At the SCAN+rVV10 level, tetragonal Ag1 Mg4 Sc1 (space group P4/mmm, #123) shows a volume per atom of 20.8 Å3/atom.